Formula  Symmetry  Method  Remark  Energy of mixing from CdF2 and SrF2 in the Fm-3m structure [meV/atom]
SrCdF₄  P4/mmm, tetragonal  PET-MAD-S 1.6 (machine-learned potential)  doubtful: the cell and its end members may not have kept one structure  24.54